Computed values

r²SCAN gives Ba$_{2}$ScF$_{7}$ in Immm a static dielectric constant κ of 17.5.

r2SCAN+rVV10 gives TaWO5I in Cm a static dielectric constant κ of 27.0.

r2SCAN+rVV10 predicts that BiInTe$_{3}$ in R3m has a static dielectric constant κ of 57.3.

r²SCAN gives Sr$_{7}$ClF$_{13}$ in P3 a static dielectric constant κ of 9.1.

r²SCAN gives lithium metaarsenite (LiAsO$_{2}$) in P2$_{1}$ a static dielectric constant κ of 6.9.

r2SCAN+rVV10 predicts that lithium trifluoroberyllate (LiBeF$_{3}$) in R3c has a static dielectric constant κ of 3.2.

r2SCAN+rVV10 predicts that Cs2TeI2Cl4 in C2/m has a static dielectric constant κ of 8.8.

r2SCAN+rVV10 predicts that calcium carbodiimide (CaCN$_{2}$) in R-3m has a static dielectric constant κ of 7.4.